TiMoTe3Se, ultrathin sheet / DFT-LDA (remark: doubtful: it includes the strain energy of another functional's geometry) / ΔE_mix vs. isostructural 2D TiMoSe4 and 2D TiMoTe4: -12.71 meV atom⁻¹